At the rev-vdW-DF2 level, the neutral boron interstitial in WC-type NbN in No. 187 (36-site supercell, μ_N at the N-rich limit) (remark: doubtful: it includes the strain energy of another functional's geometry) shows a formation energy of 4.78 eV.
According to DFT-LDA, a neutral phosphorus monovacancy in GaAlNP in No. 25 (-0.5% biaxial strain in the (001) plane ({001} in the parent tetragonal cell), 32-atom supercell, referenced to the pure elements) (remark: doubtful: it includes the strain energy of another functional's geometry) has a formation energy of 1.57 eV.
At the MACE-MPA-0 (machine-learned potential) level, a neutral rhodium self-interstitial in Rh (27-atom supercell, elemental reference states) shows a formation energy of 7.64 eV.
According to DFT-LDA, a neutral arsenic self-interstitial in arsenolamprite (As) (24-atom supercell, elemental reference states) (remark: doubtful: it includes the strain energy of another functional's geometry) has a formation energy of 1.93 eV.
At the r²SCAN level, a neutral oxygen monovacancy in ZrO2 in No. 137 (48-site supercell, μ_Zr at the Zr-rich limit) shows a formation energy of 0.60 eV.
According to DFT-LDA, a neutral Sc vacancy (site 2 of 3) in Sc7AlN8 in Cmmm (32-atom cell, from the pure elements) has a formation energy of 9.85 eV.
At the PET-OMat-S (machine-learned potential) level, a neutral Al-on-Sc antisite (site 2 of 2) in Sc3Al2N5 in R-3m (40-atom cell, from the pure elements) shows a formation energy of 1.79 eV.
According to GGA-PBE, a neutral nitrogen monovacancy (next to 3 Ti and 3 Zr) in HfZrTiN3 in No. 156 (24-atom supercell, elemental reference states) has a formation energy of 2.86 eV.
At the DFT-LDA level, a neutral germanium monovacancy (site 8 of 9) in ordered Ge0.5625Si0.4375 in No. 6 (32-site supercell, μ_Ge at the Ge-rich limit) (remark: doubtful: it includes the strain energy of another functional's geometry) shows a formation energy of 2.65 eV.
At the GGA-PBEsol level, a neutral oxygen monovacancy (5-fold site) in LuBa2Cu3O6 in No. 123 (48-atom supercell, elemental reference states) shows a formation energy of 4.16 eV.
According to PBE+D3, a neutral antimony-on-arsenic antisite defect (site 2 of 4) in In2GaAs2Sb in No. 156 (36-atom supercell, elemental reference states) (remark: doubtful: it includes the strain energy of another functional's geometry) has a formation energy of 0.50 eV.
According to PET-OMat-S+D3(BJ) (machine-learned potential), a neutral N vacancy (site 1 of 2) in orthorhombic MgSiN2 in Pna21 (32-atom cell, from the pure elements) has a formation energy of 4.82 eV.